DFT results

At the DFT (LDA) level, palladium incorporated on the zirconium sublattice in ZrS [P4/nmm] (sublattice concentration 1/16) (remark: doubtful: it includes the strain energy of another functional's geometry) shows a substitution energy of 1.67 eV. At the WC level, TaTi$_2$WMo$_2$ [P4/mmm] shows a density of states within about 0.4 eV of the Fermi level of 1.319 states/eV per atom.